First-principles data

AgLaSe2 (P2/m, no. 10)
functional: PET-OMat-S (machine-learned potential)
Hill-averaged shear modulus G_H: 16.53 GPa
Hill-averaged Young's modulus: 43.69 GPa
Voigt-Reuss-Hill Poisson ratio ν_VRH: 0.322
v_L (polycrystal): 3.304 km/s
polycrystalline transverse sound velocity: 1.695 km/s
Θ_D (elastic): 183.6 K